Cs2P2Se6 [Immm] | r2SCAN+rVV10 | formation energy per atom -0.67 eV per atom
Li3B2 [I4_1/amd] | r2SCAN | volume 12.9 Å^3/atom